First-principles data

When the C-N pair (C_{Si}–N_{C}) in zinc blende SiC (global-minimum configuration found for each charge state) is calculated with DD-r2SCAN (remark: not checked against measurements), the relaxation volume of the defect with charge 0 is -7.6 Å³, the strain derivative of the formation energy in charge state 0 under tensile biaxial strain in the (001) plane is 150 meV/%, the strain derivative of the defect formation energy for uniaxial stress along [110] (tensile strain positive), charge state 0, minimum over defect orientations is -9 meV/% and the strain derivative of the defect formation energy for uniaxial stress along [110] (tensile strain positive), charge state 0, maximum over defect orientations is 169 meV/%.
When the Li-Mn pair (Li_{Ga}–Mn_{Ga}) in GaN (global-minimum configuration found for each charge state) is calculated with DFT-r2SCAN (remark: not checked against measurements), the ΔV_rel (q = -2, E_F = E_V) is 2.8 Å³, the charge-state -2 relaxation volume, Fermi level pinned to the conduction band edge is -8.6 Å³, the change in formation energy per unit tensile biaxial strain in the (001) plane for charge state -2 with the Fermi level at the valence band maximum is -17 meV/%, the strain derivative of the defect formation energy for uniaxial stress along [100] (tensile strain positive), charge state -2, E_F at the VBM, minimum over defect orientations is -21 meV/% and the upper limit over orientations of the formation energy vs. tensile strain slope, uniaxial stress along [100], charge -2, Fermi energy at the valence band edge is 2 meV/%.
When Au at the Ga position in GaAs (global-minimum configuration found for each charge state) is calculated with DD-r2SCAN (remark: the spin is unsure), the relaxation volume of the defect with charge 0 is 4.0 Å³, the lower bound over defect orientations of the formation energy change per unit tensile biaxial strain in the (001) plane, defect charge 0 is -57 meV/%, the biaxial strain coefficient of the defect formation energy ((001) plane, tensile positive), highest value over all orientations, charge state 0 is -4 meV/%, the strain derivative of the defect formation energy for uniaxial stress along [110] (tensile strain positive), charge state 0, minimum over defect orientations is -66 meV/% and the strain derivative of the defect formation energy for uniaxial stress along [110] (tensile strain positive), charge state 0, maximum over defect orientations is 10 meV/%.
We ran DFT-HSE06 on C on Al's site next to a vacancy of Al in α-Al2O3 (R-3c) (in its lowest form at each charge) (remark: the spin is unsure; not checked against measurements) and found that its relaxation volume of the defect with charge 0 is 5.4 Å³.
When Ar bound to the N vacancy in HfN (#225) (Ar with 6 Hf and 12 N neighbors) is calculated with DFT-r2SCAN (remark: rough, from a coarse k-mesh), the relaxation volume ΔV_rel is 13.3 Å³.
We ran DFT-r2SCAN on the Be-vacancy pair (Be_{B}–V_{B}) in cubic BN (global-minimum configuration found for each charge state) (remark: the spin is unsure; not checked against measurements) and found that its relaxation volume of the defect with charge 0 is 4.4 Å³, its lower bound over defect orientations of the formation energy change per unit tensile biaxial strain in the (001) plane, defect charge 0 is -186 meV/%, its biaxial strain coefficient of the defect formation energy ((001) plane, tensile positive), highest value over all orientations, charge state 0 is -137 meV/%, its strain derivative of the defect formation energy for uniaxial stress along [110] (tensile strain positive), charge state 0, minimum over defect orientations is -110 meV/% and its strain derivative of the defect formation energy for uniaxial stress along [110] (tensile strain positive), charge state 0, maximum over defect orientations is -28 meV/%.
When the Cd-Se pair (Cd_{In}–Se_{P}) in InP (global-minimum configuration found for each charge state) is calculated with DD-r2SCAN, the relaxation volume of the defect with charge 0 is 6.4 Å³, the strain derivative of the formation energy in charge state 0 under tensile biaxial strain in the (001) plane is -26 meV/%, the strain derivative of the defect formation energy for uniaxial stress along [110] (tensile strain positive), charge state 0, minimum over defect orientations is -15 meV/% and the strain derivative of the defect formation energy for uniaxial stress along [110] (tensile strain positive), charge state 0, maximum over defect orientations is -11 meV/%.
When an interstitial S atom in rhombohedral perovskite AlLaO3 (in the lowest-lying minimum on its diffusion path) is calculated with DFT-r2SCAN (remark: rough, as the host's stress is far from linear; a rival form or path lies close; not checked against measurements), the ΔV_rel (q = +2, E_F = E_V) is 21.9 Å³ and the charge-state +2 relaxation volume, Fermi level pinned to the conduction band edge is 20.0 Å³.